Calculated properties

## interstitial O2 molecule in amorphous In-Ga-Zn oxide (In:Ga:Zn = 2:1:3), at a site beside a void where it rests at charge 0 as a triplet O2 molecule, with O bonded to no metal, and O bonded to Zn at 2.39 Å, Fermi level at the conduction band minimum, against O2 gas
HSE06 (relaxed in HSE06) results
remark: a learned potential made the glass; not checked against measurements, and a related check on crystals missed; without dispersion; one site in one model; includes a lasting rearrangement of the glass
formation energy in charge state 0: 1.57 eV

## reaction Rh(acac)(cod)* → Rh(cyclo[CH2CH2CHCHCH2CHCHCH])(acac)* + H* on Rh(111) precovered with 23.5 B per nm², 1.57 nm² cell, acac: acetylacetonate, cod: 1,5-cyclooctadiene
rev-vdW-DF2 results
remark: the layer has a lower arrangement that the search missed; the surface itself rearranges; the search may have missed a lower arrangement of the layer
TS C···H distance (bond cleavage): 1.62 angstrom
ν_imag of the transition state (magnitude, slab frozen): 1408 cm^-1
q_ads(TS), net Bader charge: -0.64 e
ZPE correction to Ea,fwd: -0.19 eV

## α-cristobalite SiO2(101) surface with 4.9 single silanol groups per nm², band of the O-H stretch of weakly hydrogen-bonded OH bonded to Si (2 modes per cell) at the reacting site before the step O-HfCl3* + H2O2 → O-HfCl2(OOH)* + HCl (earlier: HfCl4 binds at O-H and loses Cl as HCl), 1.6 nm² cell
r2SCAN+rVV10 results
remark: such values missed their lab check in r2SCAN+rVV10; rough for a hydrogen-bonded group
fundamental frequency in the Morse oscillator model: 3589 cm^-1

## association complex formed by TaH3Cl2 and AlH3 in the gas phase before they exchange ligands to yield TaH4Cl and AlH2Cl, singlet
ωB97M-V//ωB97X-D3(BJ) results
remark: not checked against measurements
ΔH(298 K) relative to separated reactants: -142.1 kJ/mol

## additional O atom in a-TiSi, mean over cells, no tunneling
PBEsol + harmonic transition-state theory on rescaled r2SCAN geometries and vibrations results
remark: not checked against measurements; a site's energy may be too low, if the glass itself settled; a most stable site has a host atom moved to another place, and a lower one may have been missed; for H in metallic glasses such barriers are mostly above the measured ones; a learned potential made the glass; may be off by several orders of magnitude
lg(D/(m²·s⁻¹)) at 25 °C: -40.8
lg(D/(m²·s⁻¹)) at 100 °C: -33.9
lg(D/(m²·s⁻¹)) at 400 °C: -21.7

## a shorted capacitor of wurtzite GaN (0001) between LaO-ended LaNiO3(001) electrodes, 8 cation planes thick, cubic perovskite LaNiO3 strained to fit the film, single domain
PBEsol with a finer k-mesh on r2SCAN+rVV10 geometries results
remark: the same calculation in r2SCAN+rVV10 missed its lab check; an electrode reconstructed; an interface reacted; includes any change in the interface's bonding
change in electron barrier height on polarisation reversal (pointing away from the electrode minus towards it): 0.89 eV

## elementary step SiH2Cl2* → SiHCl2* + H* on CoSi(100) (Co/Si termination, PF3 precoverage 4.3 nm⁻²), 1.17 nm² cell
RPBE//rev-vdW-DF2 results
reverse activation barrier from the separately adsorbed products: 0.24 eV
apparent activation barrier, referenced to the gas-phase reactant: 0.89 eV
difference in gas-referenced transition-state energy between the covered and clean surfaces (covered − clean): 1.29 eV

## β-phase Si3N4(0001) at coverages of 6.0 NH2 nm⁻² and 6.0 NH nm⁻², reaction B-N-H* + SiH2Cl2 → B-N-SiH2Cl* + HCl (next cycle's ligand exchange; following N-H* + BCl3 → N-BCl2* + HCl and then N-BCl2* + NH3 → N-BCl(NH2)* + HCl and then N-BCl(NH2)* + NH3 → N-B(NH2)2* + HCl; the grafted B is bonded to one NH of the surface), 1.50 nm² cell
RPBE//r2SCAN+rVV10 results
remark: not checked against measurements
adsorption energy E_ads of the reactant (negative = exothermic): 0.18 eV
reaction energy from separated reactants to separated products: 0.64 eV
ΔE from infinitely separated reactants to infinitely separated products for the best of the sites tested: 0.41 eV
reaction energy from isolated reactants to adsorbed products (before desorption): 0.03 eV
desorption energy of the gas-phase product: 0.61 eV